orthorhombic AsCsO<sub>2</sub> (Ama2) was studied in a learned potential, harmonic, on a structure that the potential relaxed and DFT didn't, where its minimum optical mode frequency at Γ from a machine-learning force field (MLFF, imaginary modes negative) equals 37 1/cm, its ML-potential frequency of the top Gamma-point phonon excluding the LO shift equals 848 1/cm, its phonon ω<sub>min</sub> over cell-doubling q (ML potential, < 0 if imaginary) equals -8 1/cm and its maximum phonon frequency (machine-learning potential) equals 863 1/cm.

monoclinic Cl<sub>2</sub>O<sub>11</sub>Te<sub>6</sub> (P2<sub>1</sub>) was studied in a learned potential, harmonic, on a structure that the potential relaxed and DFT didn't, where its minimum optical mode frequency at Γ from a machine-learning force field (MLFF, imaginary modes negative) equals 30 1/cm, its ML-potential frequency of the top Gamma-point phonon excluding the LO shift equals 836 1/cm, its phonon ω<sub>min</sub> over cell-doubling q (ML potential, < 0 if imaginary) equals 10 1/cm, its MLIP minimum phonon frequency ω<sub>min</sub> (negative if imaginary, otherwise 0) equals 0 1/cm, its maximum phonon frequency (machine-learning potential) equals 849 1/cm and its MLIP-predicted mean phonon wavenumber equals 312 1/cm.

Within a learned potential, harmonic, on a structure that the potential relaxed and DFT didn't, orthorhombic In<sub>5</sub>Sb (Cmmm) is found to have a minimum optical mode frequency at Γ from a machine-learning force field (MLFF, imaginary modes negative) of -14 1/cm, a ML-potential frequency of the top Gamma-point phonon excluding the LO shift of 128 1/cm, a phonon ω<sub>min</sub> over cell-doubling q (ML potential, < 0 if imaginary) of -19 1/cm, a MLIP minimum phonon frequency ω<sub>min</sub> (negative if imaginary, otherwise 0) of -19 1/cm and a maximum phonon frequency (machine-learning potential) of 137 1/cm.

Within a learned potential, harmonic, on a structure that the potential relaxed and DFT didn't, orthorhombic BiGaSe<sub>3</sub> (Ama2) is found to have a minimum optical mode frequency at Γ from a machine-learning force field (MLFF, imaginary modes negative) of 15 1/cm, a ML-potential frequency of the top Gamma-point phonon excluding the LO shift of 281 1/cm, a phonon ω<sub>min</sub> over cell-doubling q (ML potential, < 0 if imaginary) of -12 1/cm, a MLIP minimum phonon frequency ω<sub>min</sub> (negative if imaginary, otherwise 0) of -12 1/cm and a maximum phonon frequency (machine-learning potential) of 295 1/cm.

Within a learned potential, harmonic, on a structure that the potential relaxed and DFT didn't, P4O7S (Pmc21) is found to have a minimum optical mode frequency at Γ from a machine-learning force field (MLFF, imaginary modes negative) of 48 1/cm, a ML-potential frequency of the top Gamma-point phonon excluding the LO shift of 1330 1/cm, a phonon ω<sub>min</sub> over cell-doubling q (ML potential, < 0 if imaginary) of 34 1/cm, a MLIP minimum phonon frequency ω<sub>min</sub> (negative if imaginary, otherwise 0) of 0 1/cm, a maximum phonon frequency (machine-learning potential) of 1331 1/cm and a MLIP-predicted mean phonon wavenumber of 502 1/cm.

orthorhombic BiF<sub>6</sub>Y (Amm2) was studied in a learned potential, harmonic, on a structure that the potential relaxed and DFT didn't, where its minimum optical mode frequency at Γ from a machine-learning force field (MLFF, imaginary modes negative) equals 51 1/cm, its ML-potential frequency of the top Gamma-point phonon excluding the LO shift equals 466 1/cm, its phonon ω<sub>min</sub> over cell-doubling q (ML potential, < 0 if imaginary) equals 32 1/cm, its MLIP minimum phonon frequency ω<sub>min</sub> (negative if imaginary, otherwise 0) equals 0 1/cm, its maximum phonon frequency (machine-learning potential) equals 489 1/cm and its MLIP-predicted mean phonon wavenumber equals 251 1/cm.

trigonal BaGe<sub>2</sub>K<sub>2</sub>O<sub>12</sub>Te<sub>2</sub> (P-3) was studied in a learned potential, harmonic, on a structure that the potential relaxed and DFT didn't, where its minimum optical mode frequency at Γ from a machine-learning force field (MLFF, imaginary modes negative) equals 55 1/cm, its ML-potential frequency of the top Gamma-point phonon excluding the LO shift equals 751 1/cm, its phonon ω<sub>min</sub> over cell-doubling q (ML potential, < 0 if imaginary) equals 27 1/cm, its MLIP minimum phonon frequency ω<sub>min</sub> (negative if imaginary, otherwise 0) equals 0 1/cm, its maximum phonon frequency (machine-learning potential) equals 757 1/cm and its MLIP-predicted mean phonon wavenumber equals 387 1/cm.

Within a learned potential, harmonic, on a structure that the potential relaxed and DFT didn't, tetragonal Ga<sub>4</sub>Zn (P4/mcc) is found to have a minimum optical mode frequency at Γ from a machine-learning force field (MLFF, imaginary modes negative) of 45 1/cm, a ML-potential frequency of the top Gamma-point phonon excluding the LO shift of 233 1/cm, a phonon ω<sub>min</sub> over cell-doubling q (ML potential, < 0 if imaginary) of 27 1/cm, a MLIP minimum phonon frequency ω<sub>min</sub> (negative if imaginary, otherwise 0) of 0 1/cm, a maximum phonon frequency (machine-learning potential) of 235 1/cm and a MLIP-predicted mean phonon wavenumber of 98 1/cm.

Within PET-MAD, harmonic, on a structure that the potential relaxed and DFT didn't, Na5GeP3O12 (R32) is found to have a minimum optical mode frequency at Γ from a machine-learning force field (MLFF, imaginary modes negative) of 59 1/cm, a ML-potential frequency of the top Gamma-point phonon excluding the LO shift of 1153 1/cm, a phonon ω<sub>min</sub> over cell-doubling q (ML potential, < 0 if imaginary) of 14 1/cm, a MLIP minimum phonon frequency ω<sub>min</sub> (negative if imaginary, otherwise 0) of 0 1/cm, a maximum phonon frequency (machine-learning potential) of 1170 1/cm and a MLIP-predicted mean phonon wavenumber of 430 1/cm.

Within PET-MAD, harmonic (on a structure that the potential relaxed and DFT didn't), triclinic BaGe<sub>3</sub>Se<sub>6</sub> (P1) (element: Ba) is found to have a minimum optical mode frequency at Γ from a machine-learning force field (MLFF, imaginary modes negative) of 35 1/cm, a ML-potential frequency of the top Gamma-point phonon excluding the LO shift of 309 1/cm, a phonon ω<sub>min</sub> over cell-doubling q (ML potential, < 0 if imaginary) of 11 1/cm, a MLIP minimum phonon frequency ω<sub>min</sub> (negative if imaginary, otherwise 0) of 0 1/cm, a maximum phonon frequency (machine-learning potential) of 317 1/cm and a MLIP-predicted mean phonon wavenumber of 136 1/cm.

tetragonal H<sub>4</sub>LiTa (I4<sub>1</sub>/amd) (element: H) was studied in PET-MAD, harmonic, on a structure that the potential relaxed and DFT didn't, where its minimum optical mode frequency at Γ from a machine-learning force field (MLFF, imaginary modes negative) equals 142 1/cm, its ML-potential frequency of the top Gamma-point phonon excluding the LO shift equals 1756 1/cm, its phonon ω<sub>min</sub> over cell-doubling q (ML potential, < 0 if imaginary) equals 102 1/cm, its MLIP minimum phonon frequency ω<sub>min</sub> (negative if imaginary, otherwise 0) equals 0 1/cm, its maximum phonon frequency (machine-learning potential) equals 1756 1/cm and its MLIP-predicted mean phonon wavenumber equals 944 1/cm.

Within a learned potential, harmonic, on a structure that the potential relaxed and DFT didn't, trigonal LaLiS<sub>2</sub> (P3m1) is found to have a minimum optical mode frequency at Γ from a machine-learning force field (MLFF, imaginary modes negative) of 141 1/cm, a ML-potential frequency of the top Gamma-point phonon excluding the LO shift of 408 1/cm, a phonon ω<sub>min</sub> over cell-doubling q (ML potential, < 0 if imaginary) of 19 1/cm, a MLIP minimum phonon frequency ω<sub>min</sub> (negative if imaginary, otherwise 0) of 0 1/cm, a maximum phonon frequency (machine-learning potential) of 480 1/cm and a MLIP-predicted mean phonon wavenumber of 198 1/cm.

Within a learned potential, harmonic, on a structure that the potential relaxed and DFT didn't, cubic AgCd (Fd-3m) is found to have a minimum optical mode frequency at Γ from a machine-learning force field (MLFF, imaginary modes negative) of 104 1/cm, a ML-potential frequency of the top Gamma-point phonon excluding the LO shift of 143 1/cm, a phonon ω<sub>min</sub> over cell-doubling q (ML potential, < 0 if imaginary) of -30 1/cm, a MLIP minimum phonon frequency ω<sub>min</sub> (negative if imaginary, otherwise 0) of -30 1/cm and a maximum phonon frequency (machine-learning potential) of 163 1/cm.

hexagonal BaIn<sub>2</sub>Mg<sub>3</sub> (P6/mmm) (element: Ba) was studied in PET-MAD, harmonic (on a structure that the potential relaxed and DFT didn't), where its minimum optical mode frequency at Γ from a machine-learning force field (MLFF, imaginary modes negative) equals 68 1/cm, its ML-potential frequency of the top Gamma-point phonon excluding the LO shift equals 281 1/cm, its phonon ω<sub>min</sub> over cell-doubling q (ML potential, < 0 if imaginary) equals 21 1/cm, its MLIP minimum phonon frequency ω<sub>min</sub> (negative if imaginary, otherwise 0) equals 0 1/cm, its maximum phonon frequency (machine-learning potential) equals 281 1/cm and its MLIP-predicted mean phonon wavenumber equals 126 1/cm.

hexagonal Be<sub>2</sub>Pd<sub>3</sub>Y (P6/mmm) (element: Be) was studied in a learned potential, harmonic, on a structure that the potential relaxed and DFT didn't, where its minimum optical mode frequency at Γ from a machine-learning force field (MLFF, imaginary modes negative) equals 71 1/cm, its ML-potential frequency of the top Gamma-point phonon excluding the LO shift equals 569 1/cm, its phonon ω<sub>min</sub> over cell-doubling q (ML potential, < 0 if imaginary) equals -45 1/cm, its MLIP minimum phonon frequency ω<sub>min</sub> (negative if imaginary, otherwise 0) equals -45 1/cm and its maximum phonon frequency (machine-learning potential) equals 605 1/cm.

Within a learned potential, harmonic, on a structure that the potential relaxed and DFT didn't, tetragonal Mg<sub>4</sub>Sn<sub>4</sub>Sr (P4/mmm) (element: Sr) is found to have a minimum optical mode frequency at Γ from a machine-learning force field (MLFF, imaginary modes negative) of 48 1/cm, a ML-potential frequency of the top Gamma-point phonon excluding the LO shift of 229 1/cm, a phonon ω<sub>min</sub> over cell-doubling q (ML potential, < 0 if imaginary) of 22 1/cm, a MLIP minimum phonon frequency ω<sub>min</sub> (negative if imaginary, otherwise 0) of 0 1/cm, a maximum phonon frequency (machine-learning potential) of 266 1/cm and a MLIP-predicted mean phonon wavenumber of 126 1/cm.

tetragonal Ba<sub>4</sub>GaHg (P4/mmm) was studied in a learned potential, harmonic, on a structure that the potential relaxed and DFT didn't, where its minimum optical mode frequency at Γ from a machine-learning force field (MLFF, imaginary modes negative) equals 23 1/cm, its ML-potential frequency of the top Gamma-point phonon excluding the LO shift equals 108 1/cm, its phonon ω<sub>min</sub> over cell-doubling q (ML potential, < 0 if imaginary) equals 14 1/cm, its MLIP minimum phonon frequency ω<sub>min</sub> (negative if imaginary, otherwise 0) equals 0 1/cm, its maximum phonon frequency (machine-learning potential) equals 115 1/cm and its MLIP-predicted mean phonon wavenumber equals 66 1/cm.

monoclinic FKO<sub>2</sub>Se (Pc) was studied in PET-MAD, harmonic, on a structure that the potential relaxed and DFT didn't, where its minimum optical mode frequency at Γ from a machine-learning force field (MLFF, imaginary modes negative) equals 37 1/cm, its ML-potential frequency of the top Gamma-point phonon excluding the LO shift equals 897 1/cm, its phonon ω<sub>min</sub> over cell-doubling q (ML potential, < 0 if imaginary) equals -42 1/cm, its MLIP minimum phonon frequency ω<sub>min</sub> (negative if imaginary, otherwise 0) equals -42 1/cm and its maximum phonon frequency (machine-learning potential) equals 924 1/cm.

trigonal Na<sub>2</sub>Tl (P-3m1) was studied in PET-OMAD, harmonic (on a structure that the potential relaxed and DFT didn't), where its minimum optical mode frequency at Γ from a machine-learning force field (MLFF, imaginary modes negative) equals 54 1/cm, its ML-potential frequency of the top Gamma-point phonon excluding the LO shift equals 157 1/cm, its phonon ω<sub>min</sub> over cell-doubling q (ML potential, < 0 if imaginary) equals 18 1/cm, its MLIP minimum phonon frequency ω<sub>min</sub> (negative if imaginary, otherwise 0) equals 0 1/cm, its maximum phonon frequency (machine-learning potential) equals 178 1/cm and its MLIP-predicted mean phonon wavenumber equals 93 1/cm.

Within a learned potential, harmonic, on a structure that the potential relaxed and DFT didn't, trigonal CFLa<sub>2</sub> (P-3m1) (at: A) is found to have a minimum optical mode frequency at Γ from a machine-learning force field (MLFF, imaginary modes negative) of 39 1/cm, a ML-potential frequency of the top Gamma-point phonon excluding the LO shift of 419 1/cm, a phonon ω<sub>min</sub> over cell-doubling q (ML potential, < 0 if imaginary) of 4 1/cm, a MLIP minimum phonon frequency ω<sub>min</sub> (negative if imaginary, otherwise 0) of 0 1/cm, a maximum phonon frequency (machine-learning potential) of 430 1/cm and a MLIP-predicted mean phonon wavenumber of 202 1/cm.

Within PET-MAD, harmonic, on a structure that the potential relaxed and DFT didn't, orthorhombic AcSrTl<sub>2</sub> (Amm2) is found to have a minimum optical mode frequency at Γ from a machine-learning force field (MLFF, imaginary modes negative) of 47 1/cm, a ML-potential frequency of the top Gamma-point phonon excluding the LO shift of 108 1/cm, a phonon ω<sub>min</sub> over cell-doubling q (ML potential, < 0 if imaginary) of 22 1/cm, a MLIP minimum phonon frequency ω<sub>min</sub> (negative if imaginary, otherwise 0) of 0 1/cm, a maximum phonon frequency (machine-learning potential) of 113 1/cm and a MLIP-predicted mean phonon wavenumber of 69 1/cm.

tetragonal As<sub>2</sub>BGa (I-42d) was studied in PET-OMAD, harmonic (on a structure that the potential relaxed and DFT didn't), where its minimum optical mode frequency at Γ from a machine-learning force field (MLFF, imaginary modes negative) equals 106 1/cm, its ML-potential frequency of the top Gamma-point phonon excluding the LO shift equals 617 1/cm, its phonon ω<sub>min</sub> over cell-doubling q (ML potential, < 0 if imaginary) equals 79 1/cm, its MLIP minimum phonon frequency ω<sub>min</sub> (negative if imaginary, otherwise 0) equals 0 1/cm, its maximum phonon frequency (machine-learning potential) equals 617 1/cm and its MLIP-predicted mean phonon wavenumber equals 287 1/cm.

Within PET-OMAD, harmonic (on a structure that the potential relaxed and DFT didn't), orthorhombic Br<sub>2</sub>ClI (Pmma) is found to have a minimum optical mode frequency at Γ from a machine-learning force field (MLFF, imaginary modes negative) of 26 1/cm, a ML-potential frequency of the top Gamma-point phonon excluding the LO shift of 261 1/cm, a phonon ω<sub>min</sub> over cell-doubling q (ML potential, < 0 if imaginary) of 12 1/cm, a MLIP minimum phonon frequency ω<sub>min</sub> (negative if imaginary, otherwise 0) of 0 1/cm, a maximum phonon frequency (machine-learning potential) of 261 1/cm and a MLIP-predicted mean phonon wavenumber of 106 1/cm.

Within a learned potential, harmonic, on a structure that the potential relaxed and DFT didn't, tetragonal BIn<sub>2</sub>LaRu<sub>2</sub> (P4/mmm) is found to have a minimum optical mode frequency at Γ from a machine-learning force field (MLFF, imaginary modes negative) of 77 1/cm, a ML-potential frequency of the top Gamma-point phonon excluding the LO shift of 481 1/cm, a phonon ω<sub>min</sub> over cell-doubling q (ML potential, < 0 if imaginary) of 16 1/cm, a MLIP minimum phonon frequency ω<sub>min</sub> (negative if imaginary, otherwise 0) of 0 1/cm, a maximum phonon frequency (machine-learning potential) of 641 1/cm and a MLIP-predicted mean phonon wavenumber of 206 1/cm.

Within PET-MAD, harmonic (on a structure that the potential relaxed and DFT didn't), Tl2BaTe2 (P-3m1) (element: Ba) is found to have a minimum optical mode frequency at Γ from a machine-learning force field (MLFF, imaginary modes negative) of 32 1/cm, a ML-potential frequency of the top Gamma-point phonon excluding the LO shift of 115 1/cm, a phonon ω<sub>min</sub> over cell-doubling q (ML potential, < 0 if imaginary) of 12 1/cm, a MLIP minimum phonon frequency ω<sub>min</sub> (negative if imaginary, otherwise 0) of 0 1/cm, a maximum phonon frequency (machine-learning potential) of 138 1/cm and a MLIP-predicted mean phonon wavenumber of 66 1/cm.

Sc6Rh30Ge19 (P-6) (element: Sc) was studied in a learned potential, harmonic, on a structure that the potential relaxed and DFT didn't, where its minimum optical mode frequency at Γ from a machine-learning force field (MLFF, imaginary modes negative) equals 53 1/cm, its ML-potential frequency of the top Gamma-point phonon excluding the LO shift equals 312 1/cm, its phonon ω<sub>min</sub> over cell-doubling q (ML potential, < 0 if imaginary) equals 30 1/cm, its MLIP minimum phonon frequency ω<sub>min</sub> (negative if imaginary, otherwise 0) equals 0 1/cm, its maximum phonon frequency (machine-learning potential) equals 314 1/cm and its MLIP-predicted mean phonon wavenumber equals 179 1/cm.

Within PET-MAD, harmonic, on a structure that the potential relaxed and DFT didn't, tetragonal BBeGa<sub>2</sub>Th (I4mm) (element: B) is found to have a minimum optical mode frequency at Γ from a machine-learning force field (MLFF, imaginary modes negative) of 127 1/cm, a ML-potential frequency of the top Gamma-point phonon excluding the LO shift of 564 1/cm, a phonon ω<sub>min</sub> over cell-doubling q (ML potential, < 0 if imaginary) of 75 1/cm, a MLIP minimum phonon frequency ω<sub>min</sub> (negative if imaginary, otherwise 0) of 0 1/cm, a maximum phonon frequency (machine-learning potential) of 564 1/cm and a MLIP-predicted mean phonon wavenumber of 240 1/cm.

orthorhombic CaO<sub>3</sub>Si (Cmcm) was studied in a learned potential, harmonic, on a structure that the potential relaxed and DFT didn't, where its minimum optical mode frequency at Γ from a machine-learning force field (MLFF, imaginary modes negative) equals 92 1/cm, its ML-potential frequency of the top Gamma-point phonon excluding the LO shift equals 1192 1/cm, its phonon ω<sub>min</sub> over cell-doubling q (ML potential, < 0 if imaginary) equals 74 1/cm, its MLIP minimum phonon frequency ω<sub>min</sub> (negative if imaginary, otherwise 0) equals 0 1/cm, its maximum phonon frequency (machine-learning potential) equals 1201 1/cm and its MLIP-predicted mean phonon wavenumber equals 459 1/cm.

hexagonal CsRuSb<sub>3</sub>Zr<sub>3</sub> (P6<sub>3</sub>/m) was studied in a learned potential, harmonic, on a structure that the potential relaxed and DFT didn't, where its minimum optical mode frequency at Γ from a machine-learning force field (MLFF, imaginary modes negative) equals -84 1/cm, its ML-potential frequency of the top Gamma-point phonon excluding the LO shift equals 255 1/cm, its phonon ω<sub>min</sub> over cell-doubling q (ML potential, < 0 if imaginary) equals -82 1/cm, its MLIP minimum phonon frequency ω<sub>min</sub> (negative if imaginary, otherwise 0) equals -87 1/cm and its maximum phonon frequency (machine-learning potential) equals 256 1/cm.

Within a learned potential, harmonic, on a structure that the potential relaxed and DFT didn't, orthorhombic Cs<sub>3</sub>F<sub>7</sub>Pb<sub>2</sub> (Cmc2<sub>1</sub>) is found to have a minimum optical mode frequency at Γ from a machine-learning force field (MLFF, imaginary modes negative) of 19 1/cm, a ML-potential frequency of the top Gamma-point phonon excluding the LO shift of 417 1/cm, a phonon ω<sub>min</sub> over cell-doubling q (ML potential, < 0 if imaginary) of 10 1/cm, a MLIP minimum phonon frequency ω<sub>min</sub> (negative if imaginary, otherwise 0) of 0 1/cm, a maximum phonon frequency (machine-learning potential) of 418 1/cm and a MLIP-predicted mean phonon wavenumber of 135 1/cm.

CaScReH7 (C2) (element: H) was studied in PET-MAD, harmonic (on a structure that the potential relaxed and DFT didn't), where its minimum optical mode frequency at Γ from a machine-learning force field (MLFF, imaginary modes negative) equals 132 1/cm, its ML-potential frequency of the top Gamma-point phonon excluding the LO shift equals 1863 1/cm, its phonon ω<sub>min</sub> over cell-doubling q (ML potential, < 0 if imaginary) equals -85 1/cm, its MLIP minimum phonon frequency ω<sub>min</sub> (negative if imaginary, otherwise 0) equals -85 1/cm and its maximum phonon frequency (machine-learning potential) equals 1863 1/cm.

Within a learned potential, harmonic, on a structure that the potential relaxed and DFT didn't, Ti3NiH (P42/mmc) (element: H) is found to have a minimum optical mode frequency at Γ from a machine-learning force field (MLFF, imaginary modes negative) of 95 1/cm, a ML-potential frequency of the top Gamma-point phonon excluding the LO shift of 1651 1/cm, a phonon ω<sub>min</sub> over cell-doubling q (ML potential, < 0 if imaginary) of 6 1/cm, a MLIP minimum phonon frequency ω<sub>min</sub> (negative if imaginary, otherwise 0) of 0 1/cm, a maximum phonon frequency (machine-learning potential) of 1661 1/cm and a MLIP-predicted mean phonon wavenumber of 425 1/cm.